Simulation summary

According to DFT-r2SCAN, Cm4Rh3Cu (Pmm2) has a formation energy from the elements of -0.63 eV/atom.
At the DFT-r2SCAN level, CrCoNi<sub>14</sub> (Amm2, #38) shows a formation energy from the elements of 0.04 eV/atom.
According to r²SCAN+rVV10, Fr3TlAs2 (Ibam) has a formation energy from the elements of -0.43 eV/atom.
According to r²SCAN+rVV10, C<sub>16</sub>H<sub>14</sub>Br<sub>2</sub>CuN<sub>2</sub>O<sub>4</sub> (C2/c, #15) has a formation energy from the elements of -0.09 eV/atom.
At the DFT-r2SCAN level, Y<sub>4</sub>O<sub>4</sub>Te<sub>3</sub> (Amm2, #38) shows a formation energy from the elements of -2.85 eV/atom.
According to DFT-r2SCAN, Pd<sub>2</sub>Ag<sub>5</sub>Au<sub>4</sub> (P2/m, #10) has a formation energy from the elements of -0.05 eV/atom.
At the DFT-r2SCAN level, Au<sub>2</sub>In<sub>3</sub>Al (P-4m2, #115) shows a formation energy from the elements of -0.30 eV/atom.
At the DFT-r2SCAN level, Na<sub>2</sub>Tl(CO<sub>3</sub>)(PO<sub>4</sub>) (P2<sub>1</sub>/m, #11) shows a formation energy from the elements of -1.85 eV/atom.
At the DFT-r2SCAN level, Ti<sub>3</sub>Ge<sub>2</sub> (P4/mbm, #127) shows a formation energy from the elements of -0.70 eV/atom.
At the DFT-r2SCAN level, P<sub>2</sub>O<sub>5</sub> (Fdd2, #43) shows a formation energy from the elements of -2.11 eV/atom. In experiments on P2O5 (Fdd2), the formation enthalpy is -3096 kJ/mol for P4O10, or -2.292 eV/atom (orthorhombic, 298 K).
According to r²SCAN+rVV10, BaY<sub>5</sub>Bi<sub>6</sub> (C2/m, #12) has a formation energy from the elements of -1.08 eV/atom.
At the DFT-r2SCAN level, La<sub>12</sub>YIn<sub>3</sub> (P4/mmm, #123) shows a formation energy from the elements of -0.28 eV/atom.